Simulation summary

## amorphous In-Ga oxide (In:Ga = 2:1), Ga atom (neighbours O at 1.89, 1.91, 2.02, 2.03, 2.10 and 2.23 Å; nearest metal Ga at 2.99 Å; 2.65 Å from the defect) at interstitial H (charge +1; as a hydroxyl; nearest metals Ga at 2.5 Å, Ga at 2.6 Å, Ga at 2.6 Å, In at 2.8 Å and In at 2.9 Å)
HSE06 ΔSCF on r2SCAN geometries results
remark: not checked against measurements; a learned potential made the glass; without the cell's charged background, about 0.2 eV higher per unit of positive charge
Ga 2p chemical shift in binding energy, referenced to the average of all Ga sites in the defect-free film: 0.28 eV

## amorphous form of Ga$_2$O$_3$, Ga atom (neighbours O at 1.87, 1.88, 1.93, 1.98 and 2.02 Å; nearest metal Ga at 2.82 Å; 2.64 Å from the defect) at interstitial H (charge +1; as a hydroxyl; nearest metals Ga at 2.5 Å, Ga at 2.6 Å, Ga at 2.9 Å, Ga at 3.0 Å and Ga at 3.3 Å)
LAK ΔSCF on r2SCAN geometries results
remark: not checked against measurements; a learned potential made the glass; without the cell's charged background, about 0.2 eV higher per unit of positive charge
Ga 2p chemical shift in binding energy, referenced to the average of all Ga sites in the defect-free film: 0.42 eV

## amorphous In-Ga oxide (In:Ga = 1:1), Ga atom (neighbours O at 1.88, 1.91, 1.91, 1.93 and 1.94 Å; nearest metal Ga at 2.92 Å), defect-free, quenched sample 3
HSE06 ΔSCF on r2SCAN geometries results
remark: not checked against measurements; a learned potential made the glass
Ga 2p chemical shift in binding energy, referenced to the average of all Ga sites in the defect-free film: -0.04 eV

## Ga-Zn-O in the amorphous phase (Ga:Zn at. ratio 5:1), Ga atom (with a share of the trapped electrons; neighbours O at 1.85, 1.97 and 2.01 Å; nearest metal Ga at 2.58 Å; 1.45 Å from the defect) at an O vacancy (charge 0; the missing O was bonded to 3 Ga; nearest metals Ga at 1.4 Å, Ga at 1.5 Å, Ga at 2.1 Å, Ga at 3.2 Å and Ga at 3.3 Å)
LAK ΔSCF on r2SCAN geometries results
remark: not checked against measurements; a learned potential made the glass
Ga 2p chemical shift in binding energy, referenced to the average of all Ga sites in the defect-free film: -0.21 eV

## amorphous form of InGaZnO$_4$, Ga atom (neighbours O at 1.90, 1.90, 1.96, 2.00 and 2.01 Å; nearest metal In at 3.12 Å), defect-free quenched configuration #4
LAK ΔSCF on r2SCAN geometries results
remark: not checked against measurements; a learned potential made the glass
Ga 2p chemical shift in binding energy, referenced to the average of all Ga sites in the defect-free film: -0.09 eV

## amorphous Ga-Zn oxide (Ga:Zn = 1:2), Ga atom (neighbours O at 1.92, 1.93, 1.95 and 1.97 Å; H at 1.68 Å; nearest metal Zn at 2.96 Å; 1.68 Å from the defect) at an O vacancy holding one H (charge +1; as H on metal; the missing O was bonded to 1 Ga and 3 Zn; nearest metals Ga at 1.8 Å, Zn at 1.9 Å, Zn at 2.4 Å, Zn at 3.0 Å and Zn at 3.2 Å)
LAK ΔSCF on r2SCAN geometries results
remark: not checked against measurements; a learned potential made the glass; without the cell's charged background, about 0.2 eV higher per unit of positive charge
Ga 2p chemical shift in binding energy, referenced to the average of all Ga sites in the defect-free film: 0.00 eV

## a-InGaZnO (In:Ga:Zn = 5:1:3), Ga atom (with a share of the trapped electrons; neighbours O at 1.93, 1.95, 2.05 and 2.12 Å; nearest metal Zn at 2.66 Å; 1.61 Å from the defect) at an O vacancy (charge 0; the missing O was bonded to 1 Ga and 2 Zn; nearest metals Ga at 1.6 Å, Zn at 1.7 Å, Zn at 1.7 Å, Zn at 3.0 Å and Zn at 3.2 Å)
LAK ΔSCF on r2SCAN geometries results
remark: not checked against measurements; a learned potential made the glass
Ga 2p chemical shift in binding energy, referenced to the average of all Ga sites in the defect-free film: 0.01 eV

## a-InGaZnO (In:Ga:Zn = 1:3:6), Ga atom (with a share of the trapped electrons; neighbours O at 1.84, 1.93 and 1.95 Å; nearest metal Zn at 2.34 Å; 1.53 Å from the defect) at an O vacancy (charge 0; the missing O was bonded to 1 Ga and 2 Zn; nearest metals Ga at 1.5 Å, Zn at 1.6 Å, Zn at 2.6 Å, Ga at 2.9 Å and Zn at 3.7 Å)
HSE06 ΔSCF on r2SCAN geometries results
remark: not checked against measurements; a learned potential made the glass; includes a lasting rearrangement of the glass
Ga 2p chemical shift in binding energy, referenced to the average of all Ga sites in the defect-free film: -0.98 eV

## a-InGaZnO (In:Ga:Zn = 1:4:1), Ga atom (with a share of the trapped electrons; neighbours O at 1.91, 1.99, 2.05 and 2.06 Å; nearest metal Ga at 2.51 Å; 1.42 Å from the defect) at an O vacancy (charge 0; the missing O was bonded to 3 Ga; nearest metals Ga at 1.4 Å, Ga at 1.6 Å, Ga at 2.1 Å, Ga at 2.8 Å and Ga at 3.4 Å)
r2SCAN ΔSCF results
remark: not checked against measurements; a learned potential made the glass
Ga 2p chemical shift in binding energy, referenced to the average of all Ga sites in the defect-free film: -0.40 eV

## Si-I, nearest-neighbor Bi$_{Si}$–Ga$_{Si}$ pair, charge 0, atom: Ga with 3 Si at 2.36 Å and 1 Bi at 2.67 Å, part of the defect
PBEsol ΔSCF on r2SCAN geometries results
remark: such values missed their lab check, which had only other elements; one k-point can split like atoms by about 0.3 eV
Ga 2p BE shift referenced to the gallium-on-silicon defect with charge -1: 0.62 eV

## a-InGaZnO (In:Ga:Zn = 1:2:1), Ga atom (neighbours O at 1.85, 1.86 and 1.93 Å; H at 1.54 Å; nearest metal Ga at 2.86 Å; 1.54 Å from the defect) at interstitial H (charge -1; as H on metal; nearest metals Ga at 1.5 Å, Ga at 2.7 Å, In at 2.8 Å, Ga at 3.0 Å and Ga at 3.0 Å)
HSE06 ΔSCF on r2SCAN geometries results
remark: not checked against measurements; a learned potential made the glass; usually not the lowest form at this charge; includes a lasting rearrangement of the glass; without the cell's charged background, about 0.2 eV higher per unit of positive charge
Ga 2p chemical shift in binding energy, referenced to the average of all Ga sites in the defect-free film: -0.64 eV

## a-InGaZnO (In:Ga:Zn = 4:1:1), Ga atom (neighbours O at 1.82, 1.82, 1.84 and 1.96 Å; nearest metal Zn at 2.95 Å; 2.44 Å from the defect) at interstitial H (charge +1; as a hydroxyl; nearest metals Ga at 2.4 Å, In at 2.7 Å, In at 2.7 Å, Ga at 2.9 Å and Ga at 3.1 Å)
HSE06 ΔSCF on r2SCAN geometries results
remark: not checked against measurements; a learned potential made the glass; without the cell's charged background, about 0.2 eV higher per unit of positive charge
Ga 2p chemical shift in binding energy, referenced to the average of all Ga sites in the defect-free film: 0.33 eV